Computed values

At the GGA-PBEsol level, the band of the antisymmetric deformation of SiH3 bonded to Ge (2 modes per cell) at the reacting site after the step SiH3Cl(g) → SiH3* + Cl* (at the two atoms of one dimer (bare Ge and bare Ge)) on Si(001)-(2×1):H surface (termination intact outside the sites involved) (slab model with a cell area of 2.4 nm²) (remark: the product may have lower forms) shows a harmonic band position averaged over modes with intensities as weights of 888 cm^-1. At the r²SCAN+rVV10 level, the band of the rock of CH3 bonded to C (mixed with the C-C stretch of CH3 bonded to C; rock of CH3 bonded to N; the lower in wavenumber of 2 such; 2 modes per cell) at the reacting site after the step O-H* + O-Hf(NEtMe)3* → (O)2Hf(NEtMe)2* + HNEtMe (earlier: Hf(NEtMe)4 binds at O-H and loses NEtMe as HNEtMe) on amorphous SiO2 surface carrying 4.1 × 10¹⁴ OH/cm² (slab model with a cell area of 1.5 nm²) (remark: such values missed their lab check in r2SCAN+rVV10; one small patch, and a learned potential made the glass; the product may have lower forms) shows a harmonic band position averaged over modes with intensities as weights of 901 cm^-1 and a harmonic wavenumber ν̃ of the deuterated analogue (D instead of H) of 744 cm^-1.